According to r2SCAN, of the electrons alone, at long wavelengths, NiSiSe (space group Pca21) has an index of refraction (n) of 4.904 and a birefringence of 0.017. According to r2SCAN, of the electrons alone, at long wavelengths, Na2SiN2 (space group Pbcn) has an index of refraction (n) of 1.855 and a birefringence of 0.209. According to r2SCAN, of the electrons alone, at long wavelengths, SbBO3 (space group P2_1/c) has an index of refraction (n) of 1.869 and a birefringence of 0.285. According to r2SCAN, of the electrons alone, at long wavelengths, cadmium zinc thiocyanate (space group I-4) has an index of refraction (n) of 1.783 and a birefringence of 0.122. According to r2SCAN, of the electrons alone, at long wavelengths, rubidium hexafluorobismuthate (space group R-3) has an index of refraction (n) of 1.489 and a birefringence of 0.018. At the r2SCAN, of the electrons alone, at long wavelengths level, Ba2LaAsO6 (space group Fm-3m) shows an index of refraction (n) of 2.048 and a birefringence of 0.000. According to r2SCAN, of the electrons alone, the rubidium sodium zinc phosphide RbNaZn2P2 (space group Pmma) has an index of refraction (n) of 2.709 and a birefringence of 0.816. At the r2SCAN, of the electrons alone, at long wavelengths level, lead uranate (space group R-3m) shows an index of refraction (n) of 2.675 and a birefringence of 0.020.